| Formula | System | Method | Remark | Binding energy (positive if bound) relative to interstitial H 6.8 Å into the 4H-SiC (Fermi level at mid-gap of 4H-SiC) [eV] | Binding energy (positive if bound) relative to interstitial H 6.8 Å into the 4H-SiC (Fermi level at the CBM of 4H-SiC) [eV] |
|---|---|---|---|---|---|
| N on C's site with added H near the interface of SiO2 on 4H-SiC(11-20) | 2.4 Å into the 4H-SiC from interface 1 | DFT-HSE06 | one site in one model; the passivant doesn't stay bonded at the defect; not checked against measurements | 2.84 | 0.80 |